Lu2Mn3Fe (R-3m) by r²SCAN => ΔE_f 0.0 eV atom⁻¹
Sr2NCl (R-3m) by evGW0 from PBE => lowest direct quasiparticle bandgap at the evGW₀ level 3.50 eV
CaEuPt2 (Cmcm) by r²SCAN => crystallographic density D_x 10.22 g/cm³, decomposition energy (negative if stable) 50 meV per atom, E_coh 4.86 eV atom⁻¹, density of states at the Fermi level 0.76 per eV per atom
ZrTaTe (P4/nmm), spin polarisation off by r2SCAN+rVV10 => crystallographic density D_x 9.54 g/cm³, E_coh 6.17 eV atom⁻¹, density of states at the Fermi level 0.68 per eV per atom